DFT results

•Al≡N3 dangling bond with the Al replaced by Zn, near the interface of Si3N4 on polar-face Al0.25Ga0.75N, 0.7 Å into Al0.25Ga0.75N from its metal-face (0001) plane, which forms interface 1 with Si3N4; HISS (remark: one site in one model; one charge is only metastable; the same calculation in HSE06 missed its lab check); Fermi level position above the Al0.25Ga0.75N VBM where the stable charge state changes between 0 and -1: 4.76 eV; Fermi level position above the Al0.25Ga0.75N VBM where the stable charge state changes between -1 and -2: 5.36 eV
interstitial O near the interface of SiO2 on the polar faces of Al0.25Ga0.75N, 2.4 Å into the Al0.25Ga0.75N from interface 2, the N face, (000-1), of Al0.25Ga0.75N against SiO2, bonded to 2 Al + 2 Ga at charge +2, bonded to 2 Al + 1 Ga at charge -2; TASK (remark: one site in one model; a metastable level in HSE06; includes a wider rearrangement of the stack; the defect moves or rebonds away from this site; its depth differs with its charge; the same calculation in HSE06 missed its lab check); Fermi level position above the Al0.25Ga0.75N VBM where the stable charge state changes between +2 and +1: 1.31 eV; Fermi level position above the Al0.25Ga0.75N VBM where the stable charge state changes between +1 and 0: 1.14 eV